Simulation summary

holmium ferrite (HoFeO3) (space group Pnma), (001) surface, outermost layer O, subsurface 2 O and Ho
functional: r²SCAN+U
remark: 4f levels left out
energy of the lowest unoccupied surface state below the CBM: 0.18 eV
tensile surface stress τ averaged over in-plane directions: 4.6 N/m

Ca3BN3 (space group P4/mmm), (210) surface, outermost layer half a layer of Ca2N, subsurface CaBN2
functional: r2SCAN
energy of the lowest unoccupied surface state below the CBM: 0.24 eV
tensile surface stress τ averaged over in-plane directions: 0.6 N/m

PtP2O6F2 (space group P-3), (10-13) surface, outermost layer F, subsurface half a layer of O, P (out of PtP2), half a layer of O, F, O, half a layer of O, PtP (out of PtP2), half a layer of O, F, O, O and 2 O
functional: r²SCAN+rVV10
energy of the lowest unoccupied surface state below the CBM: 0.30 eV
tensile surface stress τ averaged over in-plane directions: 0.2 N/m

SnP2N4 (space group Cmm2), (100) surface, outermost layer half a layer of Sn4N4, subsurface 4 P
functional: r2SCAN
energy of the lowest unoccupied surface state below the CBM: 0.72 eV
tensile surface stress τ averaged over in-plane directions: 0.4 N/m